Crystal & Symmetry & Method & Bulk modulus B$_0$ [GPa] \\
\hline
AlCuRhSc & F-43m & GGA-PBEsol & 145 \\
BaSbAs & P2$_1$/m & GGA-PBEsol & 25 \\
Sn$_2$NiAuPd & P3m1 & MACE-MPA-0 (machine-learned potential) & 105 \\
V$_2$HfCaO$_8$ & I-4m2 & GGA-PBEsol & 150 \\
Al$_3$Cu$_2$CoZrSc$_2$ & Amm2 & PET-OMat-S (machine-learned potential) & 103 \\
FeTa$_5$ & C2/m & r²SCAN & 193 \\
Ir4Pt4Cu5Ni & P1 & PET-OMat-S (machine-learned potential) & 213 \\
CuMoTi$_2$ & Fm-3m & EAM (force field) & 125 \\